First-principles data

Calculations on a Co atom (in C12H9Co2O6; bonded to 5 C, and to 2 Ru of the surface) of reacted dicobalt hexacarbonyl tert-butylacetylene (split into C12H9Co2O6 (on O and Ru) and H (on Ru)) on O(2×2)/Ru(0001) surface with hcp-site O at 1/4 ML coverage (at a coverage of 0.57/nm²) with r2SCAN+rVV10 (remark: other products may be lower) yield a smallest bonded Co–C distance of 1.75 Å, a length of the longest cobalt–carbon bond of 2.10 Å, a shortest adsorbate–surface Co–Ru distance of 2.58 Å, a longest Co–Ru bond length to the surface of 2.66 Å and a vertical position with respect to the top non-H surface atom prior to adsorption of 1.1 Å.